| Formula | Method | Remark | ion-clamped inverse interfacial capacitance C$_{i}$⁻¹ [m²/F] | EOT increase with ions held fixed [angstrom] |
|---|---|---|---|---|
| monoclinic HfO$_{2}$(10$\bar{1}$)/NiSi(011) interface | r2SCAN+rVV10 | an idealized interface; this method failed its lab check | 0.6 | 0.2 |
| P41212 TeO2(101) on Fm-3m Pd(110) | r2SCAN+rVV10 | an idealized interface; this method failed its lab check | -1.8 | -0.6 |
| Pnma SrHfO3(001) on Pm-3m FeCo(110) | r2SCAN+rVV10 | an idealized interface; this method failed its lab check | -1.0 | -0.3 |
| R-3c Al2O3(01-12) on Fm-3m TaN(100) | r2SCAN+rVV10 | an idealized interface; this method failed its lab check | 0.0 | 0.0 |